First-principles data

formula  system  method  remark  IIR per cell (E ⊥ surface) [km/mol]
β-Si3N4(0001) with 6.0 Cl and 6.0 NH per nm²  band of the antisymmetric Si-N stretch of NH bonded to two Si (mixed with the bend of NH bonded to two Si; motion of the slab's own bonds; 9 modes per cell), computational cell 1.5 nm² in area  r2SCAN+rVV10  not checked against measurements  12
clean Si(001)-(2×1) surface  band of the scissor of SiH2 bonded to C and Ge (one mode per cell) at the reacting site after the step SiH3CH3(g) → SiH2CH3* + H* (at the two atoms of one dimer (bare Si and bare Ge)), computational cell 2.4 nm² in area  PBEsol  not checked against measurements; the product may have lower forms  1.5
amorphous SiO₂ with 4.1 OH/nm²  band of the antisymmetric Si-O stretch of OH bonded to Si (mixed with the bend of OH bonded to Si; motion of the slab's own bonds; one mode per cell) at the reacting site after the step O-H* + SiMe3Cl → O-SiMe3* + HCl, computational cell 1.5 nm² in area  rev-vdW-DF2  not checked against measurements; one small patch, and a learned potential made the glass; the product may have lower forms  8.7
hydroxylated (1̄11)-oriented monoclinic HfO₂ surface with 2.3 × 10¹⁴ terminal and 2.3 × 10¹⁴ bridging OH per cm²  band of the bend of OH bonded to two Hf (the 3rd highest in wavenumber of 5 such; one mode per cell) at the reacting site after the step (O)2HfCl2* + H2O → (O)2HfCl(OH)* + HCl (earlier: HfCl4 binds at O-H and loses Cl as HCl, then the grafted group loses Cl as HCl to another O-H), computational cell 1.3 nm² in area  PBEsol  not checked against measurements; the product may have lower forms  76